Calculated properties

crystal & symmetry & case & theory & remark & result \\
\hline
monoclinic Pb$_{6}$Se$_{3}$S$_{2}$ & #12 & - & LDA & doubtful: it includes the strain energy of another functional's geometry & mixing energy relative to Pb$_{6}$S$_{5}$ and Pb$_{6}$Se$_{5}$ in the C2/m structure 6.865 meV atom⁻¹ \\
pyrochlore Lu2V2O7 & Fd-3m & at 9 GPa & PBEsol & - & mean atomic volume 10 Å³/atom \\